DFT results

layered hexagonal GaN co-doped with 8.33 cat% Sr and 8.33 cat% Hf, held flat, stress-free, one quasi-random Ga40Sr4Hf4N48 cell / LDA (remark: not checked against measurements) / a lattice parameter 3.394 Å / c-axis lattice constant 4.679 Å
layered hexagonal GaN co-doped with 8.33 cat% Ca and 8.33 cat% Si, held flat, clamped to the wurtzite phase's (0001) plane at -2% biaxial strain, one quasi-random Ga40Ca4Si4N48 cell / LDA (remark: not checked against measurements) / a lattice parameter 3.113 Å / c-axis lattice constant 5.471 Å
layered hexagonal AlN co-doped with 16.7 cat% Ca and 16.7 cat% Ti, held flat, clamped to the wurtzite phase's (0001) plane at +2% biaxial strain, one quasi-random Al32Ca8Ti8N48 cell / LDA (remark: not checked against measurements) / a lattice parameter 3.294 Å / c-axis lattice constant 4.384 Å
layered hexagonal (held flat) AlN with Li on 2.08% of the cation sites and Hf on 4.17% of the cation sites, stress-free, one quasi-random Al45Hf2LiN48 cell / r²SCAN+rVV10 (remark: not checked against measurements) / a lattice parameter 3.311 Å / c-axis lattice constant 4.170 Å